| Formula | Symmetry | System | Method | Result |
|---|---|---|---|---|
| monoclinic RuBaNa₂F₈ | P2/m | - | r2SCAN | volume per atom 15 Å^3/atom |
| orthorhombic In₂MgSc₅ | Amm2 | - | r2SCAN | 3d orbital population per Sc atom (occupied states) 1.9; EF-referenced center of mass of the occupied Sc 3d partial DOS -1.15 eV; 5s orbital population per In atom (occupied states) 1.3; EF-referenced center of mass of the occupied In 5s partial DOS -5.89 eV; 5p orbital population per In atom (occupied states) 3.0; EF-referenced center of mass of the occupied In 5p partial DOS -1.99 eV |
| rhombohedral Ni₃Mg₅O₈ | R3̄m | - | r2SCAN+U | DOS effective mass md* of the conduction band 11 m0; 300 K effective density of conduction-band states NC 9.4e+20 per cm³; splitting between the lowest CB and the next like-spin CB 0.03 eV; hole mass 3.5 m0; hole DOS effective mass 6.8 m0; VB effective density of states at room temperature 4.4e+20 per cm³ |
| monoclinic ordered Ba₃GeI₁.₅Cl₀.₅ | C2/m | - | r2SCAN+rVV10 | Drude plasma energy ħΩ_p 0.39 eV; rms band velocity at the Fermi level 1.52 ×10⁵ m/s; λ × ρ0 547 ×10⁻¹⁶ Ω m²; ħω_p,min 0.07 eV; largest intraband plasma frequency 0.55 eV; ρ0λ along the best axis 268 ×10⁻¹⁶ Ω m² |
| Mn2RuN | R3m | 99Ru Mössbauer spectrum | r2SCAN | Ru isomer shift δ (vs. Ru metal) -0.06 mm/s; Ru quadrupole coupling constant 0.25 mm/s; electric field gradient (EFG) Vzz at ruthenium nuclei 3.20 ×10²¹ V/m²; ruthenium electric field gradient (EFG) asymmetry parameter 0.85 |
| rhombohedral Al₃Te₄ | R3̄m | - | r2SCAN+rVV10 | stiffness matrix element C11 95.5 GPa; stiffness matrix element C12 35.1 GPa; stiffness matrix element C13 14.3 GPa; stiffness matrix element C33 43.0 GPa; stiffness matrix element C44 11.9 GPa; stiffness matrix element C14 -1.1 GPa |
| monoclinic YEuLiS₃ | C2/m | - | r2SCAN | net magnetization 0.0 μ_B/atom |
| TaNi2B4 | Immm | - | r2SCAN | L* (CIELAB colour) 77; CIELAB a* 1; CIELAB b* 6; chroma in the CIE L*a*b* colour space 6 |
| La8CoAl2 | C2/m | - | r2SCAN | stiffness matrix element C11 59.8 GPa; stiffness matrix element C12 26.5 GPa; stiffness matrix element C13 28.3 GPa; stiffness matrix element C22 68.7 GPa; stiffness matrix element C23 27.8 GPa; stiffness matrix element C33 68.4 GPa |
| triclinic CoZnF₅ | P1̄ | - | HSE06 | calculated energy gap 3.7 eV |
| orthorhombic CoCaSi₃ | Cmmm | - | r2SCAN | calculated energy gap 0.0 eV |
| Zr4AlPN2 | P-6m2 | - | r2SCAN | shortest Zr–N distance 2.28 Å; shortest Zr–P distance 2.63 Å; shortest Zr–Al distance 3.00 Å |
| rhombohedral Ni₂BiTe₂ | R3̄m | - | r2SCAN+rVV10 | interband imaginary permittivity ε″ at 0.5 eV 81; interband imaginary permittivity ε″ at 0.75 eV 54; interband imaginary permittivity ε″ at 1 eV 38; interband imaginary permittivity ε″ at 1.25 eV 30; interband imaginary permittivity ε″ at 1.5 eV 17; interband imaginary permittivity ε″ at 2 eV 14 |
| monoclinic MnCuAgCl₆ | C2/c | - | r2SCAN+U | Ag 4d contribution to N(EF) in states per eV per Ag atom 0.10; Cu 3d contribution to N(EF) in states per eV per Cu atom 0.005; Mn 3d contribution to N(EF) in states per eV per Mn atom 0.27; Cl 3p contribution to N(EF) in states per eV per Cl atom 0.095 |
| rhombohedral Ni₉Mg₂Ce | R3̄m | - | r2SCAN | B0 148 GPa |
| wurtz-kesterite ZnLi₂GeSe₄ | - | - | r2SCAN | DOS effective mass md* of the conduction band 1.6 m0; 300 K effective density of conduction-band states NC 5.2e+19 per cm³; energy separation between the two lowest conduction bands 0.00 eV; hole mass 0.99 m0; hole DOS effective mass 1.2 m0; VB effective density of states at room temperature 3.3e+19 per cm³ |
| trigonal Al₂InF₉ | P321 | - | r2SCAN | 5s orbital population per In atom (occupied states) 0.4; occupied In 5s band center relative to the valence band maximum -4.75 eV; 5p orbital population per In atom (occupied states) 0.5; occupied In 5p band center relative to the valence band maximum -2.90 eV; 3p orbital population per Al atom (occupied states) 0.5; occupied Al 3p band center relative to the valence band maximum -3.20 eV |
| orthorhombic YLa₃Ge₂ | Immm | - | r2SCAN | volume per atom 30 Å^3/atom |
| SrRhCuSb2 | P4/nmm | - | r2SCAN | average partial charge on strontium by Bader partitioning 1.42 e; average partial charge on rhodium by Bader partitioning -0.67 e; average partial charge on copper by Bader partitioning -0.20 e; average partial charge on antimony by Bader partitioning -0.27 e |
| PrRhSi2 | Cmcm | - | r2SCAN | average interband ε₂ between 800 and 2500 nm 23 |
| triclinic FeRu₂(CO)₆Cl₆·8H₂O | P1̄ | - | r2SCAN+U+rVV10 | convex hull distance ΔE_hull 20 meV/atom; ρ 2.30 g/cm^3 |
| triclinic VKBr₄ | P1̄ | - | r2SCAN+U+rVV10 | saturation magnetic polarisation Js 0.13 T |
| NaCaRh4Ge4 | P4/mmm | - | r2SCAN | volume per atom 18 Å^3/atom |
| orthorhombic Ir₂NiMo | Pmmn | - | r2SCAN | reflectivity for light of wavelength 450 nm 67 %; reflectivity for light of wavelength 550 nm 63 %; reflectivity for light of wavelength 633 nm 62 %; reflectivity for light of wavelength 650 nm 62 % |
| monoclinic HfNp₂Tl₂S₆ | C2/m | - | r2SCAN+rVV10 | 5d orbital population per Hf atom (occupied states) 2.6; 3p orbital population per S atom (occupied states) 4.6; occupied S 3p band center relative to the valence band maximum -3.21 eV |
| triclinic KAsO₃ (potassium metaarsenate) | P1̄ | - | HSE06 | calculated energy gap 5.4 eV |
| monoclinic LiSr₂BeB₃O₈ | P2₁/c | - | r2SCAN | DOS effective mass md* of the conduction band 0.56 m0; 300 K effective density of conduction-band states NC 1.1e+19 per cm³; energy separation between the two lowest conduction bands 0.85 eV; hole mass 17 m0; hole DOS effective mass 15 m0; VB effective density of states at room temperature 1.5e+21 per cm³ |
| K2NaV5O14·5H2O | P-1 | - | r2SCAN | 1s orbital population per H atom (occupied states) 0.3; occupied H 1s band center relative to the valence band maximum -6.21 eV |
| monoclinic AuFeTe₄ | C2/m | - | r2SCAN+rVV10 | net magnetization 0.4 μ_B/atom |
| hexagonal Ga₂Pt₃La | P6/mmm | - | r2SCAN | L* (CIELAB colour) 79; CIELAB a* -4; CIELAB b* 8; chroma in the CIE L*a*b* colour space 9 |
| Nb3B2S | P63/mmc | - | r2SCAN | Nb 4d contribution to N(EF) in states per eV per Nb atom 0.58; B 2p contribution to N(EF) in states per eV per B atom 0.086; S 3p contribution to N(EF) in states per eV per S atom 0.092 |
| rhombohedral Ni₃Sn₂VP₆O₂₄ | R3 | - | r2SCAN+U | shortest P–O distance 1.48 Å; shortest V–O distance 1.84 Å; shortest Ni–O distance 1.94 Å; shortest Sn–O distance 2.07 Å |